First-principles data

Q: What does HSE06 give for a thin film exposing the (100) face of Ca4Sr8Ba (~7 Å thick, indexed on the ordered crystal's axes)?
A: The theoretical electronic band gap is 0.00 eV.

Q: What does r2SCAN give for neutral H at an interstitial site in tetragonal RuSc4Mg3 (No. 123) (32-atom cell, chemical potentials of the pure elements)?
A: The defect formation energy is -0.54 eV.